Crystal; Space group; System; Functional; Ionization energy [eV]
Ge₂NbO₆Y; Amm2; (010) face, 6.2 Å thick film; DFT-HSE06; 7.0
Br₂CaClNa; Cmcm; (100) face, 4.1 Å thick film; DFT-HSE06; 7.6